Simulation summary

* α-cristobalite SiO2(101) with 4.9 single silanols per nm², reaction O-W(NtBu)2(NMe2)* + H2O2 → O-W(NtBu)2(OOH)* + HNMe2 (co-reactant's ligand exchange; following O-H* + W(NtBu)2(NMe2)2 → O-W(NtBu)2(NMe2)* + HNMe2; the grafted W is bonded to one O of the surface), 1.63 nm² cell: RPBE//r2SCAN+rVV10 (remark: r2SCAN+rVV10 missed its lab check on barriers) reaction barrier with respect to the adsorbed initial state 0.92 eV, TS energy relative to isolated reactants 0.71 eV, reverse barrier from the adsorbed products 0.88 eV, overall barrier Eb (biggest climb from any state to a downstream state, up to and including desorption) 0.92 eV
* diamond cubic elemental silicon, (Au_Si + In_Si) complex, most favourable atomic arrangement for each defect charge: DD-r2SCAN P_min (q = +1, EF at VBM), lowest principal value of the elastic dipole tensor Pij (P > 0 for expansion) 3.4 eV, elastic dipole P_mid (intermediate eigenvalue, positive for outward expansion of the crystal), charge +1, EF = VBM 7.1 eV, maximum eigenvalue of the elastic dipole tensor Pij for q = +1 and EF = E_VBM (positive = expansive) 15.2 eV